Simulation summary

Task: estimate the r²SCAN+rVV10 result for ordered Cd0.5Hg0.5O (Pmmn).
Answer: electronic density of states near the Fermi level (within about 0.4 eV) 0.286 states/eV per atom

Task: estimate the PET-OMat-S (machine-learned potential) result for a substitutional Mn impurity at the Ni site (MnNi) (next to 8 Ni and 4 Pt) in FePt3Ni12 (Fmmm) (site fraction 1/24).
Answer: energy of substitution -0.50 eV

Task: estimate the SG4 result for the (11-20) surface of Sr2CuO2Br (R-3m) (8.0 Å film).
Answer: IP 3.13 eV

Task: estimate the optB88-vdW result for Ru substituting for Sn in stannite Cu2HgSnSe4 (I-42m) (1 in 5) (remark: doubtful: it includes the strain energy of another functional's geometry).
Answer: energy of substitution 1.89 eV

Task: estimate the r²SCAN result for the (10-10) surface of YNb2B6 (P6/mmm) (18.8 Å film).
Answer: surface energy per unit area 3.68 J m-2

Task: estimate the PET-OMat-S (machine-learned potential) result for Cl substituting for Br in KHBr2 (I4/mcm) (1 in 16).
Answer: energy of substitution -0.55 eV

Task: estimate the r²SCAN result for the (100) surface of Sc3Zn7Ga2 (C2/m) (8.5 Å thin film).
Answer: electronic density of states near the Fermi level (within about 0.2 eV) 0.587 states/eV per atom

Task: estimate the r²SCAN result for a neutral interstitial B atom (B_i) in Y3GeTe2 (P-3m1) (supercell size: 24 atoms).
Answer: largest host-atom relaxation distance 0.723 Å

Task: estimate the rev-vdW-DF2 result for a sheet of ZrSnSSe3 (Pm) (1 layer) (remark: doubtful).
Answer: IP 6.12 eV

Task: estimate the HSE06 result for C substituting for O (next to 2 Ta) in Sr2TaNb4O9 (P4/mmm) (1 in 18).
Answer: electronic density of states near the Fermi level (within about 0.4 eV) 0.114 states/eV per atom

Q: What does HSE06 give for MgCdB4 (Pmmm)?
A: The electronic density of states near the Fermi level (within about 0.4 eV) is 0.155 states/eV per atom.

Task: estimate the vdW-DF3-opt2 result for the (010) surface of Al5NAs4 (Cm) (7.7 Å thin film).
Answer: calculated Eg (direct) 1.340 eV

Q: What does r²SCAN+SOC give for the (010) surface of La6GeSe5 (C2/m) (12.8 Å film)?
A: The electronic density of states near the Fermi level (within about 0.2 eV) is 0.554 states/eV per atom.

Task: estimate the HSE06 result for a substitutional Nb impurity at the Hf site (NbHf) (site 1 of 2) in Hf4C2SbAs (P-6m2) (site fraction 1/16).
Answer: electronic density of states near the Fermi level (within about 0.4 eV) 0.350 states/eV per atom

Q: What does r²SCAN+SOC give for a substitutional Au impurity at the Ag site (AuAg) (site 2 of 2) in MgAg6Bi (P-6m2) (site fraction 1/18) (remark: doubtful: it includes the strain energy of another functional's geometry)?
A: The energy of substitution is -0.32 eV.

Q: What does PBEsol give for a neutral In monovacancy (VIn) (site 3 of 3) in In6AlP7 (Cm) (28-atom supercell, elemental reference states)?
A: The E_form is 4.17 eV.